Computed values

At the LAK level, Sb_Sn in S2Sn [I-42d, No. 122] (1 in 10) shows a total spin moment ms of the cell of 1 μB and a largest on-site spin moment of 0.138 μB.
At the DFT-PBEsol level, V_N^0 (3-fold site) in C4LaN8RbSi [I-4, No. 82] (30-atom cell) shows a total spin moment ms of the cell of 1 μB and a largest on-site spin moment of 0.158 μB.
At the r²SCAN+rVV10 level, Si_Al (site 2 of 3) in Al3InTe4 [P6_3mc, No. 186] (1 in 18) (remark: doubtful: the moment doesn't fit the electron count, so bands are partly filled on this k-mesh) shows a total spin moment ms of the cell of 0.556 μB and a largest on-site spin moment of 0.045 μB.
According to HLE16, Pt_Ni (site 1 of 2) in Ni4O8Sr [R-3m, No. 166] (1 in 8) has a total spin moment ms of the cell of 3.996 μB and a largest on-site spin moment of 1.518 μB.